Compound, Functional, Binding of NH3 [kJ/mol], Binding of H2O [kJ/mol], Binding of PH3 [kJ/mol], Largest sphere that passes [Å]
Si-substituted ATO-type GaPO4 in the H form, the DFT code (rVV10), 144, 86.2, 66.7, 4.1
CAN-type BPO4 with Si and a proton, the DFT code (rVV10), 129, 69.0, 67.5, 4.1